{"compound": "MoO2Cl2 on H-terminated 4H-SiC(000-1), all top-layer C dangling bonds capped by H", "system": "1.02 intact molecules per nm²", "method": "r2SCAN+rVV10", "remark": "the gap nearly closes, so it's sensitive to the cell and method", "shortest non-bonded adsorbate Mo to surface H distance [angstrom]": 3.37, "maximum change in Mo–Cl bond length upon adsorption [angstrom]": 0.008, "maximum change in Mo–O bond length upon adsorption [angstrom]": 0.007}